compound, space group, case, method, result
Nb3Si2, "P4/mbm, #127", "Ta replacing Nb (6-fold site), 1 in 18", HSE06, density of states within about 0.4 eV of the Fermi level 0.441 states/eV per atom
Mg2Zr6Co5Ru3, "Pm, #6", -, SOGGA, density of states within about 0.4 eV of the Fermi level 0.570 states/eV per atom; spin polarisation near the Fermi level 14.34 %; largest spin moment on one atom 0.593 μB
RhGa4, "P-42_1c, #114", -, HSE06, density of states within about 0.2 eV of the Fermi level 0.213 states/eV per atom
potassium lanthanum sulfide (KLaS2), "R-3m, #166", -, LDA, computed smallest direct gap 2.622 eV
RhPtPd2Ga2, Pmc21, "(110) surface, 7.2 Å film", HSE06, computed band gap 0.00 eV
W5Mo3, "P4/mmm, #123", "(110) surface, 11.1 Å film", r2SCAN+SOC, work function 4.75 eV
tritin tetroxide (Sn3O4), "P2_1/c, #14", -, HSE06+D3, lattice constant a 8.151 Å; lattice constant b 4.853 Å; lattice constant c 5.765 Å; density 6.137 g/cm³; mean distance to the nearest neighbour 2.065 Å; β of the conventional cell 94.45 °
Ti2NbSn, Ama2, "neutral Ti vacancy (site 1 of 2), 32-atom cell", optB88-vdW, density of states within about 0.4 eV of the Fermi level 1.296 states/eV per atom